According to r2SCAN+rVV10, Mo$_{3}$CuTe$_{3}$ (P6$_{3}$/m) has a magnetic moment per atom of 0.00 μ_B/atom. At the r2SCAN+rVV10 level, Rb2HgTe2 (Cmc21) shows a density ρ of 5.18 g/cm3, a signed distance to the hull of all other phases (positive above) of 35 meV/atom and an E$_{coh}$ of 2.35 eV/atom. At the DFT (r2SCAN) level, ZnYPO (R-3m) shows a highest principal lattice thermal conductivity (LTC) at 300 K from an r2SCAN phonon BTE calculation of 9.86 W/m·K, a κ-weighted median phonon MFP (r2SCAN, BTE, 300 K) of 68.8 nm, an isotopically pure average lattice thermal conductivity at 300 K (r2SCAN, BTE) of 8.75 W/m·K and a four-phonon scattering fraction for heat-carrying modes at 300 K from the Boltzmann transport equation with r2SCAN of 7 %. According to DFT (r2SCAN), SrCu2Sb2 (P4/nmm) has a V/N of 22.4 Å3/atom. According to DFT (r2SCAN), NiCu2Au (P4/mmm) has a density ρ of 12.50 g/cm3, a signed distance to the hull of all other phases (positive above) of 61 meV/atom, an E$_{coh}$ of 3.94 eV/atom and a density of states at the Fermi level of 0.45 per eV per atom. At the DFT (r2SCAN) level, zinc-blende CdS (F-43m) shows an electron effective mass m* of 0.16 m_e. Experimentally, CdS (wurtzite, P63mc) has an electron mass of 0.208 m_e. At the r2SCAN+rVV10 level, RuTcTiSb (F-43m) (remark: the magnetic order is undecided) shows a maximum on-site magnetic moment of 1.61 Bohr magnetons, a volume magnetization μ$_{0M}$ of 0.00 T and a spin polarization ratio at the Fermi energy (absolute value) of 0.0 %. At the hybrid DFT (HSE06) level, Pb$_{2}$RaF$_{6}$ (Immm) shows a calculated bandgap of 5.69 eV. At the DFT (r2SCAN) level, KLiHfSe3 (Cmcm) shows a formation enthalpy of -1.55 eV/atom. According to r2SCAN+rVV10, WTeO$_{5}$ (P2$_{1}$) has a magnetic moment per atom of 0.00 μ_B/atom. According to a calculation of effective masses (r2SCAN on HSE06's structure, without spin-orbit coupling), Ag$_{4}$SeS (P2$_{1}$/m) has a m$_{h}$* along the lightest direction of 0.29 m_e, an effective hole mass m$_{h}$* along the direction of largest mass of 1.73 m_e, a vertical energy spacing from the valence band edge to the next band below of 0.40 eV, a closest approach in energy of the next band to the lowest conduction band in the vicinity of the CBM of 0.21 eV, a smallest separation ΔE$_{min}$ to the next band for near-edge hole states of 0.19 eV and an average effective mass of the heavier carrier (r2SCAN) of 0.62 m_e. According to DFT (r2SCAN), VTaO$_{5}$ (Pnma) has a V/N of 13.1 Å3/atom.